First-principles data

Compound	Symmetry	System	Method	Remark	Result
Al7BN8	Cm, No. 8	Mn replacing Al (Mn_Al), ordered alloy, 4b site with 4 N nearest neighbors at an average distance of 1.90 Å, chemical potentials set to those of the pure elements	HSE	a hybrid suits this metal reservoir poorly; not checked against measurements	ΔHf (EF = E_VBM + Eg/2) 2.40 eV; defect charge state q (EF at midgap) -1 e; charge-state +2 formation energy (EF at the VB maximum) 0.15 eV; charge-state +1 formation energy (EF at the VB maximum) 1.31 eV; charge-state 0 formation energy (EF at the VB maximum) 2.71 eV; charge-state -1 formation energy (EF at the VB maximum) 4.93 eV
zinc-blende InP	F-43m	Pd on In's site, in its lowest form at each charge	HSE	the same atoms are lower as another defect; the spin is unsure	ΔE^f (q = +1, EF = Ev, hydrostatic, ΔV/V0 = -1.5%) -81 meV; ΔE^f (q = +1, EF = Ev, hydrostatic, ΔV/V0 = +1.5%) 76 meV; E_f(ε) − E_f(0) for charge state q = +1 with EF at the VBM, biaxial strain ε = -2% in the (001) plane, most favorable orientation -103 meV; E_f(ε) − E_f(0) for charge state q = +1 with EF at the VBM, biaxial strain ε = +2% in the (001) plane, most favorable orientation 98 meV; strain-induced shift in formation energy for the lowest-energy defect orientation, uniaxial stress along [110], -1% strain, q = +1, EF = E_VBM -20 meV; strain-induced shift in formation energy for the lowest-energy defect orientation, uniaxial stress along [110], +1% strain, q = +1, EF = E_VBM 26 meV
reaction Hf(MeCp)(CH3)* → Hf(MeCp)* + CH3* on Si-terminated HfSi(210) (axes b < c < a)	-	-	rev-vdW-DF2	this method puts whole depositions too far uphill	reaction energy at infinite separation of the adsorbed species 0.99 eV
monoclinic HfO2(-111) hydroxylated to 2.3 terminal OH/nm² and 2.3 bridging OH/nm²	-	reaction O-H* + O-SiCl3* → (O)2SiCl2* + HCl (later ligand exchange; following O-H* + SiCl4 → O-SiCl3* + HCl; the grafted Si is bonded to two O of the surface), in-plane supercell area of 1.31 nm²	r2SCAN+rVV10	-	computed energy gap of the unreacted thin slab including surface states 4.55 eV